Computed values

R-3m KErS2(10-11) on Fd-3m Si(100)
functional: r2SCAN+rVV10
work of separation: 1.05 J m⁻²
minimum atom–atom distance between film and substrate: 2.22 Å
interface dipole barrier: -2.17 eV